Computed values

Crystal; Case; Theory; Remark; Stable charge across the gap of amorphous In3GaZn2O8 [e]
indium substituting for hafnium near the interface of amorphous HfO2 on amorphous In3GaZn2O8; 0.7 Å into the amorphous HfO2 from interface 2, at a site bonded to 8 O; TASK; "one site in one model; shallow levels aren't counted"; -1